First-principles data

Task: estimate the r2SCAN on HSE06 geometries result for Cl on O's site next to Ga on Al's site in α-Al2O3 (space group R-3c) (charge +2, spin 1/2, about C1 symmetry, nucleus: O with 3 Al at 1.86 to 2.01 Å, with the most spin).
Answer: ¹⁷O quadrupolar coupling constant CQ -8.28 MHz and Voronoi atomic spin population ρ 0.536 electrons

Q: What does DD-PBE0 on HSE06 geometries give for a defect pair of a substitutional Ti impurity at the Zr site and an O vacancy (Ti_Zr–V_O) in monoclinic zirconia (space group P2_1/c) (charge -1, spin 1/2, on the O site with 3 Zr at a mean 2.09 Å, about C1 symmetry, nucleus: O with 3 Zr at 2.12 to 2.26 Å and 1 Ti at 2.18 Å, 2.18 Å from the atom with the most spin) (remark: the sign means little, as η is near 1)?
A: The ¹⁷O quadrupolar coupling constant CQ is 0.75 MHz.

Q: What does r2SCAN on HSE06 geometries give for a defect pair of a substitutional Zr impurity at the Hf site and an O vacancy (Zr_Hf–V_O) in monoclinic hafnium oxide (charge -1, spin 1/2, on the O site with 4 Hf at a mean 2.20 Å, about C1 symmetry, nucleus: O with 2 Hf at 2.00 to 2.08 Å and 1 Zr at 2.12 Å, 2.12 Å from the atom with the most spin)?
A: The ¹⁷O quadrupolar coupling constant CQ is 0.75 MHz and the Voronoi atomic spin population ρ is 0.050 electrons.